Simulation summary

With GGA-PBE, we obtain for 2H-ZnS (+2% biaxial strain in the (0001) plane) a cell length a of 3.923 Å, a cell length c of 6.237 Å, a crystallographic density Dx of 3.892 g/cm^3, an avg. NN distance rNN of 2.369 Å, a distance from zinc to the closest atom in its first coordination shell of 2.369 Å and a d_max from Zn to its first coordination shell of 2.386 Å. In the lab, unstrained ZnS (wurtzite 2H, P63mc) shows a density of 4.084 g/cm³ (X-ray density). In the lab, unstrained ZnS (wurtzite, P63mc) shows a = 3.82, c = 6.25 Å.
Calculations on Mo3Hf3C2N4 [P3m1] (+1.5% biaxial strain in the (11-20) plane) with LDA yield a cell length a of 2.995 Å, a cell length c of 17.20 Å, a crystallographic density Dx of 11.37 g/cm^3, an avg. NN distance rNN of 2.212 Å, a distance from carbon to the closest atom in its first coordination shell of 2.174 Å and a d_max from C to its first coordination shell of 2.322 Å.
Calculations on NiPbLiF6 [P-31c] with PBE+U yield a cell length a of 5.245 Å and a cell length c of 9.885 Å.
With GGA-PBE, we obtain for Hf3Ti5N8 [Pmmm] a cell length a of 4.379 Å, a b lattice parameter of 4.385 Å, a cell length c of 8.771 Å, a crystallographic density Dx of 8.743 g/cm^3, an avg. NN distance rNN of 2.156 Å and a distance from hafnium to the closest atom in its first coordination shell of 2.161 Å.
Calculations on MnNaSb [P4/nmm] (-2% uniaxial strain along [110]) with GGA-PBEsol yield a cell length a of 4.281 Å, a cell length c of 7.455 Å, a crystallographic density Dx of 4.855 g/cm^3, an avg. NN distance rNN of 2.836 Å, a distance from antimony to the closest atom in its first coordination shell of 2.681 Å and a d_max from Sb to its first coordination shell of 2.681 Å. As measured, unstrained MnNaSb (Cu2Sb type, P4/nmm) has a = 4.478, c = 7.557 Å and a density of 4.39 g/cm³ (measured density).
With GGA-PBE, we obtain for a 2D sheet of ordered Sb2Se1.5Te1.5 (+2.25% uniaxial strain along a shortest lattice vector) a cell length a of 4.288 Å, a b lattice parameter of 7.218 Å, an avg. NN distance rNN of 2.916 Å, a z_max − z_min of the atomic positions of 7.223 Å, a distance from antimony to the closest atom in its first coordination shell of 2.800 Å and a d_max from Sb to its first coordination shell of 3.164 Å.
Calculations on Ni2MnGe2 [Cmcm] (-1% biaxial strain in the (100) plane) with LDA (remark: doubtful) yield a cell length a of 3.998 Å, a b lattice parameter of 6.604 Å, a cell length c of 9.520 Å, a crystallographic density Dx of 8.392 g/cm^3, an avg. NN distance rNN of 2.302 Å and a distance from manganese to the closest atom in its first coordination shell of 2.524 Å.
With PBE+U, we obtain for Ti2Cr2O7 [C2/m] a cell length a of 6.044 Å, a b lattice parameter of 8.498 Å, a cell length c of 5.476 Å and an angle between the a and c axes of the conventional cell of 100.1 deg.
Calculations on Ta3Co8Al [R3m] (at 5 GPa) with GGA-PBE yield a cell length a of 4.702 Å, a cell length c of 23.04 Å, a crystallographic density Dx of 11.76 g/cm^3, an avg. NN distance rNN of 2.463 Å, a distance from cobalt to the closest atom in its first coordination shell of 2.333 Å and a d_max from Co to its first coordination shell of 2.371 Å.
Calculations on BaCa2F6 [P-3m1] with GGA-PBEsol yield a cell length a of 4.042 Å, a cell length c of 19.61 Å, a crystallographic density Dx of 3.967 g/cm^3, an avg. NN distance rNN of 2.369 Å, a distance from fluorine to the closest atom in its first coordination shell of 2.282 Å and a d_max from F to its first coordination shell of 3.178 Å.
With r²SCAN, we obtain for TaNb2TiC4 [P2/m] (+3% uniaxial strain along [100]) a cell length a of 5.603 Å, a b lattice parameter of 3.125 Å, a cell length c of 5.425 Å, a crystallographic density Dx of 8.609 g/cm^3, an avg. NN distance rNN of 2.217 Å and a distance from niobium to the closest atom in its first coordination shell of 2.231 Å.
Calculations on Fe3Mn2 [Fmmm] (+1.2% uniaxial strain along [010]) with GGA-PBEsol yield a cell length a of 2.747 Å, a b lattice parameter of 3.967 Å, a cell length c of 19.79 Å, a crystallographic density Dx of 8.543 g/cm^3, an avg. NN distance rNN of 2.391 Å and a distance from manganese to the closest atom in its first coordination shell of 2.359 Å.